Within r2SCAN, a neutral N vacancy in HfZr7N8 [Fm-3m] is found to have a vacancy-induced change in total magnetic moment of 0.00 μ_B.

Within r2SCAN, Al₃ReNb₄ [I4/mcm] is found to have an average volume per atom of 16.5 Å³ per atom.